DFT results

When a 2D sheet of CuC3NH4I is calculated with DFT (r2SCAN), the cell length a is 4.253 Å, the b lattice parameter is 8.990 Å and the geometric thickness (center to center of the outermost atoms) is 5.438 Å.
When Y_In (site 1 of 2) in indium antimonide-IV (space group Cmcm, No. 63) (1 in 12) is calculated with DFT (PBEsol), the cell length a is 5.978 Å, the b lattice parameter is 6.283 Å, the c is 17.36 Å, the average bond length at the dopant site (8 nearest neighbors) is 3.222 Å and the lattice volume change on a per-atom basis is 0.274 %.
We ran DFT (r2SCAN) on Cs_Ba in tetragonal Ba2IrO4 (space group I4/mmm, No. 139) (10% Cs) and found that its cell length a is 4.002 Å, its c is 13.51 Å, its average bond length at the dopant site (9 nearest neighbors) is 2.957 Å and its lattice volume change on a per-atom basis is 0.718 %.
We ran DFT (r2SCAN) on Al_Ga in tetragonal zinc gallium selenide (ZnGa2Se4) (space group P-42m, No. 111) (1 in 8) and found that its cell length a is 5.461 Å, its c is 5.631 Å, its average bond length at the dopant site (4 nearest neighbors) is 2.411 Å and its lattice volume change on a per-atom basis is -0.046 %.
When Sn_In (site 8 of 8) in triclinic GaIn4Mg2 (space group P1, No. 1) (1 in 16) is calculated with DFT (r2SCAN), the cell length a is 6.373 Å, the b lattice parameter is 7.138 Å, the c is 7.764 Å, the average bond length at the dopant site (12 nearest neighbors) is 3.235 Å and the lattice volume change on a per-atom basis is 0.294 %.
When cubic MgO4Te (space group F-43m, No. 216) is calculated with DFT (r2SCAN), the cell length a is 8.572 Å, the calculated density is 2.277 g/cc, the average distance from each atom to its closest neighbor is 1.816 Å and the average distance from Te to its 4 nearest neighbors is 1.795 Å.
When Al_Co in tetragonal CoRhTa4 (space group P4/mcc, No. 124) (1 in 4) is calculated with DFT (r2SCAN), the cell length a is 6.213 Å, the c is 5.091 Å, the average bond length at the dopant site (10 nearest neighbors) is 2.645 Å and the lattice volume change on a per-atom basis is 1.489 %.
When cubic InTa3 (space group Pm-3n, No. 223) is calculated with DFT (r2SCAN), the cell length a is 5.298 Å.
We ran DFT (r2SCAN) on AuInSn (space group F-43m) and found that its cell length a is 6.652 Å, its calculated density is 9.715 g/cc, its average distance from each atom to its closest neighbor is 2.880 Å and its average distance from Au to its 8 nearest neighbors is 2.880 Å.
We ran DFT (r2SCAN) on Co_Al (site 1 of 2) in D022 titanium trialuminide (space group I4/mmm, No. 139) (1 in 27) and found that its cell length a is 3.822 Å, its c is 8.522 Å, its average bond length at the dopant site (12 nearest neighbors) is 2.779 Å and its lattice volume change on a per-atom basis is -0.548 %.
When Sc2AlN3 (space group P21/m) is calculated with DFT (r2SCAN), the cell length a is 5.348 Å, the b lattice parameter is 3.082 Å, the c is 7.550 Å, the calculated density is 4.241 g/cc, the average distance from each atom to its closest neighbor is 2.141 Å and the lattice parameter β (conventional cell) is 90.50 degrees.
We ran DFT (r2SCAN) on Bi_Y (12-fold site) in tetragonal Si3Y (space group I4/mmm, No. 139) (1 in 8) and found that its cell length a is 7.208 Å, its c is 11.02 Å, its average bond length at the dopant site (12 nearest neighbors) is 3.077 Å and its lattice volume change on a per-atom basis is 1.441 %.